Computed values

compound, symmetry, method, result
potassium yttrium polyphosphate (KYP4O12), P21, r2SCAN, powder d_eff 0.20 pm/V; maximum second-order NLO coefficient d for co-polarized fundamental and SH waves 0.30 pm/V; Miller δ 0.051 pm/V
MoSBr, F-43m, r2SCAN, powder d_eff 26.4 pm/V; maximum second-order NLO coefficient d for co-polarized fundamental and SH waves 36.1 pm/V; refractive index (RI) 2.744; Miller δ 0.095 pm/V
NaTlF4, P3121, r2SCAN, powder d_eff 0.02 pm/V; maximum second-order NLO coefficient d for co-polarized fundamental and SH waves 0.03 pm/V; Miller δ 0.004 pm/V
Sr3Lu4O9, R3, r2SCAN, powder d_eff 1.40 pm/V; maximum second-order NLO coefficient d for co-polarized fundamental and SH waves 2.00 pm/V; Miller δ 0.069 pm/V
InAlS3, Cmc21, r2SCAN, powder d_eff 3.97 pm/V; maximum second-order NLO coefficient d for co-polarized fundamental and SH waves 9.61 pm/V; Miller δ 0.032 pm/V
Li2O2, P-6m2, r2SCAN, powder d_eff 0.92 pm/V; maximum second-order NLO coefficient d for co-polarized fundamental and SH waves 1.34 pm/V; Miller δ 0.176 pm/V
BaAl2O4, P212121, r2SCAN, powder d_eff 0.05 pm/V; maximum second-order NLO coefficient d for co-polarized fundamental and SH waves 0.07 pm/V; Miller δ 0.008 pm/V
lutetium calcium oxyborate (Ca4LuO(BO3)3), Cm, r2SCAN, powder d_eff 1.42 pm/V; maximum second-order NLO coefficient d for co-polarized fundamental and SH waves 2.12 pm/V; Miller δ 0.167 pm/V